Within DFT (PBE), Ru4Nb3Ti [P4/mmm, no. 123] (-2.4% (001) biaxial strain) is found to have a volume of 15.6 Å³/atom. Within DFT (PBE), YIn2Ga9N12 [P1] (-3% biaxial strain in the (010) plane) is found to have a hole conductivity effective mass (directional harmonic mean) of 0.524 m_0, a strain energy Es of 21.01 meV atom⁻¹ and an avg. in-plane stress (+ = tension) of -8.872 GPa. IrK2F6 [P-3m1, no. 164] was studied in MACE-MPA-0 (machine-learned potential), where its softest optical mode frequency at q = 0 (negative if unstable) equals -31.27 cm-1. Sn2Au3Pd3 [Pmm2, no. 25] (-2.4% (001) biaxial strain) was studied in DFT-LDA, where its calculated E_gap equals 0.00 eV. InGaPBi [Pmm2, no. 25] was studied in DFT-LDA (remark: without LO-TO splitting), where its ω_max(Γ) equals 299 cm-1. Within DFT (PBE), NiPtCo2Fe4 [Amm2, no. 38] (uniaxial strain ∥ [100]: -1.2%) is found to have a total magnetic moment per atom of 1.91 μB/atom. BaFCl [F-43m, no. 216] (in the unit cell of SrFCl) was studied in DFT (PBE), where its softest optical mode frequency at q = 0 (negative if unstable) equals 157.1 cm-1. Within PBE+D3(BJ), In3Ga4AlSe8 [P3m1] is found to have an electron effective mass of 0.10 m_0.